Computed values

According to PBE+D3(BJ), a sheet of cadmium fluoride (CdF<sub>2</sub>) has a VBM depth below vacuum of 8.92 eV.
At the DFT-PBEsol level, a neutral native Ti interstitial (Ti<sub>i</sub>) in triclinic hafnium niobium titanium oxide (HfNbTi<sub>2</sub>O<sub>8</sub>) [P1, #1] (36-atom cell) shows a maximum atomic displacement in the host lattice of 2.576 Å.